{"formula": "AuAsTe", "sg": "P1̄", "xc": "r2SCAN+rVV10", "daylight transmittance of a 10 nm film [%]": 29}
{"formula": "Ca2MnF6", "sg": "P42/mnm", "xc": "r2SCAN + SOC", "magnetocrystalline anisotropy coefficient [MJ/m³]": -0.0053, "magnetic anisotropy energy (MAE) [meV per magnetic atom]": -0.0045}
{"formula": "Rb₃NaV₂Cl₉", "sg": "C2/m", "xc": "r2SCAN+U+rVV10 shifted to the HSE06 gap", "n∞": 2.47, "high-frequency dielectric constant": 6.92, "refractive index at a wavelength of 589 nm": 1.75, "long-wavelength Δn": 1.950, "Δn at 589 nm": 0.263, "energy at which direct absorption first reaches 1 per micrometre [eV]": 0.54}
{"formula": "LaPdPtGa", "sg": "P3̄m1", "xc": "r²SCAN", "principal EFG component Vzz at the Pt site [×10²¹ V/m²]": 16.0, "quadrupole asymmetry parameter for platinum": 0.00}
{"formula": "Ca₂PdAuP₂", "sg": "P6̄m2", "case": "Au-197 Moessbauer spectrometry", "xc": "r²SCAN", "Au quadrupole splitting [mm/s]": 4.92, "principal EFG component Vzz at the Au site [×10²¹ V/m²]": 46.4, "quadrupole asymmetry parameter for gold": 0.00}
{"formula": "Cs2AuTaS4", "sg": "Fddd", "xc": "r2SCAN+rVV10", "principal EFG component Vzz at the Au site [×10²¹ V/m²]": -13.9, "quadrupole asymmetry parameter for gold": 0.11}
{"formula": "Ho₃AuO₆", "sg": "P1̄", "xc": "r²SCAN", "principal EFG component Vzz at the Au site [×10²¹ V/m²]": 12.3, "quadrupole asymmetry parameter for gold": 0.57, "absolute value of eQV_zz/h at the gold nucleus [MHz]": 163, "maximum gold nuclear quadrupole resonance (NQR) frequency [MHz]": 85.9}
{"formula": "La3Ir2Zn3", "sg": "Cmcm", "xc": "r²SCAN", "principal EFG component Vzz at the Ir site [×10²¹ V/m²]": -21.4, "quadrupole asymmetry parameter for iridium": 0.71, "absolute value of eQV_zz/h at the iridium nucleus [MHz]": 421, "maximum iridium nuclear quadrupole resonance (NQR) frequency [MHz]": 228}
{"formula": "Ruddlesden–Popper Ba₃Zr₂O₇", "case": "interstitial O (Oᵢ), in the growth that favours it most", "xc": "r2SCAN with HSE06 band edges", "formation energy at the VBM for charge state +2 [eV]": 0.98}
{"formula": "tetragonal GeO₂", "case": "Ge-site Si (Si_Ge), in the growth that favours it most", "xc": "r2SCAN with HSE06 band edges", "formation energy at the VBM for charge state +1 [eV]": 0.46, "formation energy at the VBM for charge state 0 [eV]": 0.69}
{"formula": "Ca₃Ir₄Ge₄", "sg": "I4̄3m", "xc": "r²SCAN", "principal EFG component Vzz at the Ir site [×10²¹ V/m²]": -6.58, "quadrupole asymmetry parameter for iridium": 0.00}
{"formula": "CaMgSi", "sg": "Pnma", "case": "N on Si's site", "xc": "HSE", "remark": "further charges may be stable", "transition level ε(+/0) measured from the VBM [eV]": 0.10, "transition level ε(+/0) measured down from the CBM [eV]": 0.20}
{"formula": "Na₄LiCe₃Se₈", "sg": "R3̄m", "xc": "HSE", "calculated energy band gap [eV]": 1.39}
{"formula": "Zr₃Mn₂Fe", "sg": "P4/mmm", "xc": "r2SCAN + SOC", "Mn orbital magnetic moment (spin quantization axis along c) [μ_B]": -0.010, "Fe orbital magnetic moment (spin quantization axis along c) [μ_B]": 0.037, "m_orb(Mn) for M ∥ a [μ_B]": -0.003, "m_orb(Fe) for M ∥ a [μ_B]": 0.036}
{"formula": "AsO₂", "sg": "P1̄", "xc": "r2SCAN+rVV10", "square root of the a-axis mean-square displacement of As at 298 K [Å]": 0.091, "square root of the b-axis mean-square displacement of As at 298 K [Å]": 0.104, "rms thermal displacement of As atoms parallel to c at 298 K [Å]": 0.078, "square root of the a-axis mean-square displacement of O at 298 K [Å]": 0.110, "square root of the b-axis mean-square displacement of O at 298 K [Å]": 0.113, "rms thermal displacement of O atoms parallel to c at 298 K [Å]": 0.095}
{"formula": "Cr₂FeB₂", "sg": "P4/mbm", "xc": "r2SCAN + SOC", "Fe orbital magnetic moment (spin quantization axis along c) [μ_B]": 0.040, "m_orb(Fe) for M ∥ a [μ_B]": 0.039}
{"formula": "amorphous TeO2", "case": "interstitial C, mean over sites", "xc": "HSE", "remark": "this method missed its lab check; a learned potential made the glass; only 1 of 6 sites gave a value", "vertical transition level (+4 → +3) relative to the valence band maximum [eV]": 3.15, "unrelaxed charge transition level, energy below E_CBM, +4 → +3 in the +4 geometry [eV]": 0.85, "vertical transition level (+1 → +2) relative to the valence band maximum [eV]": 1.42, "unrelaxed charge transition level, energy below E_CBM, +1 → +2 in the +1 geometry [eV]": 2.45, "vertical transition level (+1 → 0) relative to the valence band maximum [eV]": 2.60, "unrelaxed charge transition level, energy below E_CBM, +1 → 0 in the +1 geometry [eV]": 1.30}
{"formula": "fcc Au(100)/tetragonal Pb₂ZrTiO₆(110) [perovskite (100)] Schottky contact", "xc": "r2SCAN+rVV10 with HSE06 band edges", "remark": "this method failed a lab check: a barrier's change between two metals on one substrate", "Schottky barrier Φn [eV]": 1.03, "Schottky barrier Φp [eV]": 2.08}
{"formula": "FeNi₂Pd₈", "sg": "C2/m", "xc": "r²SCAN", "principal EFG component Vzz at the Fe site [×10²¹ V/m²]": -1.89, "quadrupole asymmetry parameter for iron": 0.99, "principal EFG component Vzz at the Ni site [×10²¹ V/m²]": 1.86, "quadrupole asymmetry parameter for nickel": 0.01, "absolute value of eQV_zz/h at the nickel nucleus [MHz]": 7.28, "maximum nickel nuclear quadrupole resonance (NQR) frequency [MHz]": 3.64}
{"formula": "film of rhombohedral GeSb₂Te₄(0001) on trigonal HfS₂(0001)", "xc": "r2SCAN+rVV10 with HSE06 band edges", "remark": "this method missed its lab check", "conduction-band edge of GeSb₂Te₄ above that of HfS₂ [eV]": -0.04}
{"formula": "OsBrCl₃", "sg": "P2₁/c", "xc": "r2SCAN+rVV10", "principal EFG component Vzz at the Os site [×10²¹ V/m²]": -6.19, "quadrupole asymmetry parameter for osmium": 0.86, "absolute value of eQV_zz/h at the osmium nucleus [MHz]": 129, "maximum osmium nuclear quadrupole resonance (NQR) frequency [MHz]": 72.0}
{"formula": "Ti₂VAl₃", "sg": "Cmmm", "xc": "r2SCAN + SOC", "magnetocrystalline anisotropy coefficient [MJ/m³]": 0.046, "magnetic anisotropy energy (MAE) [meV per magnetic atom]": 0.027}
{"formula": "Se-Sb glass (33 at.% Sb, balance Se)", "xc": "r2SCAN+rVV10", "remark": "this method failed its lab check; its conductivities tend to be low", "Allen–Feldman κ at 600 K [W/(m·K)]": 0.155}
{"formula": "K₃Ag₂CrF₉", "sg": "P3̄m1", "xc": "HSE", "max abs(m) in Cr atomic spheres [μ_B]": 2.59, "max abs(m) in Ag atomic spheres [μ_B]": 0.33, "max abs(m) in F atomic spheres [μ_B]": 0.19}